First-principles data

second transition state in the aqueous cleavage of the Ga-As bond of Ga(OH)2(H2O)-AsH2 (a cluster model of GaAs) by acid hydrolysis with H3O⁺, 3 further explicit waters, etchant at 1 mol/L, hydrolysis; at this point: Ga-As breaks by B3LYP-D4/C-PCM => interatomic distance r(Ga-As) for the bond to the departing group 3.337 Å, imaginary frequency magnitude 32 cm^-1
the second transition state in the aqueous cleavage of the Ga-As bond of Ga(OH)2(H2O)-AsH2 (a cluster model of GaAs) by HF2⁻, 3 further explicit waters, etchant at 1 mol/L, a path on which the metal first binds the new group; at this point: H transfer by B3LYP-D4/C-PCM => interatomic distance r(Ga-As) for the bond to the departing group 2.438 Å, imaginary frequency magnitude 497 cm^-1
initial intermediate in aqueous-phase Ga–As bond breaking by H3PO4 in the Ga(OH)2(H2O)–AsH2 cluster model of GaAs, 4 further explicit waters, etchant at 1 mol/L, a path on which the metal first binds the new group; at this point: with the bond whole and a new group other than water on the metal by B3LYP-D4/C-PCM => interatomic distance r(Ga-As) for the bond to the departing group 2.418 Å
the first intermediate in the aqueous oxidation of the Ga-As bond of Ga(OH)2(H2O)-AsH2 (a cluster model of GaAs) by Br2, 3 further explicit waters, etchant at 1 mol/L, multistep oxidation; at this point: with the bond whole and no new group other than water on the metal after the oxidant has split by B3LYP-D4/C-PCM => interatomic distance r(Ga-As) for the bond to the departing group 2.560 Å
intermediate species in Ga–As bond rupture through attack of OH⁻ on Ga(OH)2(H2O)-AsH2 (a molecular model of GaAs) in aqueous medium, 3 further explicit waters, etchant at 1 mol/L, hydrolysis; at this point: with the bond broken and no new group other than water on the metal by B3LYP-D4/C-PCM => interatomic distance r(Ga-As) for the bond to the departing group 4.159 Å
second transition state for cleavage of the Ga–As bond in the GaAs cluster model GaCl2(H2O)-AsH2 by OH⁻ in water, 3 further explicit waters, etchant at 1 mol/L, hydrolysis; at this point: H transfer by B3LYP-D4/C-PCM => interatomic distance r(Ga-As) for the bond to the departing group 4.199 Å, imaginary frequency magnitude 836 cm^-1
third transition state for Ga–As bond cleavage in GaCl2(H2O)-AsH2 (GaAs cluster model) by HF in water, 3 further explicit waters, etchant at 1 mol/L, a path on which the metal first binds the new group; at this point: Ga-As breaks by B3LYP-D4/C-PCM => interatomic distance r(Ga-As) for the bond to the departing group 3.108 Å, imaginary frequency magnitude 62 cm^-1
the first transition state in the aqueous cleavage of the Ga-As bond of Ga(OH)2(H2O)-AsH2 (a cluster model of GaAs) by H3PO4, no further explicit waters, etchant at 1 mol/L, a path on which the metal first binds the new group; at this point: Ga-O forms by B3LYP-D4/C-PCM => interatomic distance r(Ga-As) for the bond to the departing group 2.408 Å, imaginary frequency magnitude 69 cm^-1, gallium–oxygen separation along the forming bond 2.887 Å, forming bond–leaving group bond angle 82 °
second transition state in the aqueous oxidation of the Ga-As bond of GaCl2(H2O)-AsH2 (a cluster model of GaAs) by Br2, 3 further explicit waters, etchant at 1 mol/L, multistep oxidation; at this point: As-O forms, As-Br breaks and H transfer by B3LYP-D4/C-PCM => interatomic distance r(Ga-As) for the bond to the departing group 2.499 Å, imaginary frequency magnitude 198 cm^-1
second transition state for cleavage of the Ga–As bond in the GaAs cluster model Ga(OH)2(H2O)-AsH2 by OH⁻ in water, 6 further explicit waters, etchant at 1 mol/L, hydrolysis; at this point: H transfer by B3LYP-D4/C-PCM => interatomic distance r(Ga-As) for the bond to the departing group 4.071 Å, imaginary frequency magnitude 1135 cm^-1
first transition state (TS1) for OH⁻ attack on Ga(OH)2(H2O)-AsH2 (a cluster representing GaAs) leading to Ga–As bond rupture in water, no further explicit waters, etchant at 1 mol/L, hydrolysis; at this point: Ga-O forms and Ga-As breaks by B3LYP-D4/C-PCM => interatomic distance r(Ga-As) for the bond to the departing group 3.305 Å, imaginary frequency magnitude 116 cm^-1, gallium–oxygen separation along the forming bond 2.045 Å, forming bond–leaving group bond angle 72 °
the first intermediate in the aqueous cleavage of the Ga-As bond of Ga(OH)2(H2O)-AsH2 (a cluster model of GaAs) by acetic acid, 3 further explicit waters, etchant at 1 mol/L, a path on which the metal first binds the new group; at this point: with the bond whole and no new group other than water on the metal by B3LYP-D4/C-PCM => interatomic distance r(Ga-As) for the bond to the departing group 2.497 Å
TS1 for Ga-As hydrolysis of Ga(OH)2(H2O)-AsH2 (GaAs cluster model) in water, 2 further explicit waters, in pure water, hydrolysis; at this point: H transfer by B3LYP-D4/C-PCM => interatomic distance r(Ga-As) for the bond to the departing group 2.445 Å, imaginary frequency magnitude 1095 cm^-1
first transition state in the aqueous cleavage of the Ga-As bond of Ga(OH)2(H2O)-AsH2 (a cluster model of GaAs) by acid hydrolysis with H3O⁺, 4 further explicit waters, etchant at 1 mol/L, hydrolysis; at this point: 3 H transfers by B3LYP-D4/C-PCM => interatomic distance r(Ga-As) for the bond to the departing group 2.427 Å, imaginary frequency magnitude 1074 cm^-1
second saddle point along the reaction path for Ga–As bond rupture by HCl in water-solvated Ga(OH)2(H2O)-AsH2 (cluster model for GaAs), 3 further explicit waters, etchant at 1 mol/L, its parts already together, direct path with no adduct; at this point: Ga-Cl forms and Ga-As breaks by B3LYP-D4/C-PCM => interatomic distance r(Ga-As) for the bond to the departing group 2.530 Å, imaginary frequency magnitude 86 cm^-1, gallium–chlorine separation along the forming bond 2.917 Å, forming bond–leaving group bond angle 176 °